Simulation summary

Q: What does DFT-HSE06 give for orthorhombic Cr<sub>3</sub>C [Pnma, orthorhombic]?
A: The energy of formation is 0.71 eV per atom.

Task: estimate the DFT-HSE06 result for PbAg2C2O6 [P-3].
Answer: calculated smallest direct gap 4.482 eV